formula	case	method	remark	result
pristine (0001) facet of β-phase Si3N4	surface Si atom (bonded to H and 3 N; 0.2 Å below the adsorbate-free surface's top heavy atom; Si-N 1.64 to 1.79 Å; one of 2 alike) beside reacted trisilylamine (split into H6NSi3 (on N and Si) and 3 × H (on Si)), adsorbed at an areal density of 0.67/nm²	HSE06 ΔSCF on r2SCAN+rVV10 geometries	its lab check passed, but had no case like this; the surface is metastable, as it has a lower form; other products may be lower	Si 2p3/2 BE (vs. E_vac of the adsorbate-free surface, one-point calibration to experiment) 105.85 eV; binding energy offset of the silicon 2p3/2 photoemission peak from the substrate's own peak -0.96 eV
hydroxylated (-111) surface of monoclinic HfO2 with 2.3 terminal and 2.3 bridging OH groups per nm²	Si atom (in C4H11O3Si; bonded to 3 O, and to 2 O of the surface) of the adsorbed product of the step O-Si(OEt)3* + H2O → O-Si(OH)(OEt)2* + EtOH (earlier: Si(OEt)4 binds at O-H and loses OEt as EtOH), adsorbed at an areal density of 0.76/nm²	HSE06 ΔSCF on r2SCAN+rVV10 geometries	its lab check passed, but had no case like this; the product may have lower forms	Si 2p3/2 BE (vs. E_vac of the adsorbate-free surface, one-point calibration to experiment) 107.30 eV